Calculations on rock salt AlN with Li on 4.17% of the cation sites and Si on 8.33% of the cation sites (stress-free, one quasi-random Al42Si4Li2N48 cell) with r2SCAN+rVV10 (remark: this method missed its lab check) yield a relative energy (wurtzite phase = 0) of 330.6 meV per formula unit.
Calculations on zb-AlN:Zn,Sn with Zn on 8.33% and Sn on 8.33% of cation sites (zero pressure, one Al40Zn4Sn4N48 SQS) with HSE06 on r2SCAN+rVV10 geometries (remark: not checked against measurements) yield a relative energy (wurtzite phase = 0) of 24.8 meV per formula unit.
With r2SCAN+rVV10, we obtain for NaCl-type AlN with Y substituting 8.33% of the cations (zero pressure, one Al44Y4N48 SQS) (remark: this method missed its lab check) a relative energy (wurtzite phase = 0) of 309.1 meV per formula unit.
Calculations on Al0.75Sc0.25N in the flat-layer P6_3/mmc-type hexagonal structure (planarity imposed), with Mg on 2.08% and Hf on 2.08% of cation sites (zero pressure, one Al34Sc12HfMgN48 SQS) with DFT-r2SCAN (remark: not checked against measurements) yield a relative energy (wurtzite phase = 0) of 112.6 meV per formula unit.
With DFT-PBEsol, we obtain for layered hexagonal (held flat) Zn0.67Mg0.33O with Sc on 8.33% of the cation sites and compensating vacancies on 4.17% of the cation sites (stress-free, one quasi-random Zn26Mg16Sc4O48 cell) (remark: not checked against measurements) a relative energy (wurtzite phase = 0) of 1.6 meV per formula unit.
Calculations on rock salt Al0.75Sc0.25N with As on 8.33% of the anion sites (zero pressure, one Al36Sc12N44As4 SQS) with r2SCAN+rVV10 (remark: this method missed its lab check) yield a relative energy (wurtzite phase = 0) of 307.2 meV per formula unit.
Calculations on layered hexagonal Al0.67Sc0.33N (layers constrained to be planar) co-doped with 2.08% Zn on the cation sublattice and 2.08% O on the anion sublattice (zero pressure, one Al31Sc16ZnN47O SQS) with HSE06 on r2SCAN+rVV10 geometries (remark: not checked against measurements) yield a relative energy (wurtzite phase = 0) of 72.9 meV per formula unit.
With HSE06 on r2SCAN+rVV10 geometries, we obtain for NaCl-type AlN with Sb substituting 4.17% of the cations (zero pressure, one Al46Sb2N48 SQS) (remark: the same calculation in r2SCAN+rVV10 missed its lab check) a relative energy (wurtzite phase = 0) of 391.0 meV per formula unit.